Task: estimate the r2SCAN result for an In atom (bonded to 5 O at 2.03 to 2.22 Å) in amorphous InGaZnO4 of low density (5.53 g/cm³) (defect-free, quenched sample 1) (remark: such values missed their lab check, which had only other elements; a learned potential made the glass).
Answer: quadrupole coupling C_Q of ¹¹⁵In 228 MHz and field-gradient asymmetry η 0.85